Task: estimate the HISS result for a regular Si-Si bond near the interface of SiO2 on Si(001) under 1.5% biaxial compression (1.5 Å into the Si from interface 1, at a site bonded to 1 O + 3 Si) (remark: one site in one model; one charge is only metastable; a lower state of another sort isn't counted; the same calculation in HSE06 missed its lab check).
Answer: E(+2/0) − EV, with EV of Si -0.50 eV